Simulation summary

According to r2SCAN+rVV10//rev-vdW-DF2, Ru(acac)2(CO) adsorbed on Ru(0001) (acac: acetylacetonate) (remark: the same calculation in rev-vdW-DF2 missed its lab check) has a formation energy ΔEf with respect to solid ruthenium and gaseous CH4, H2O and H2 of 10.14 eV.

At the r2SCAN on r2SCAN+rVV10 geometries level, a surface Ni atom (bonded to 6 Al and 3 Ni, and to C of the adsorbate; level with the adsorbate-free surface's top heavy atom; one of 2 alike) beside intact adsorbed CF on pristine NiAl(110) (at a coverage of 1.08/nm²) (remark: at best metastable, as a reacted form is lower) shows an atoms-in-molecules (AIM) charge on Ni in the ground state of -1.15 e and a Bader atomic charge q(Ni) in the core-hole final state, hole charge counted of -0.55 e.